When substitutional Ta on the Al site at the Σ3 (112)[1-10] symmetric tilt grain boundary of CsCl-type RuAl (substitutional at the most open Al site, one solute per 0.87 nm²) is calculated with r2SCAN meta-GGA (remark: not checked against measurements; the host has moments that may be an artifact), the segregation energy from a substitutional site in bulk RuAl (negative if bound) is -0.13 eV.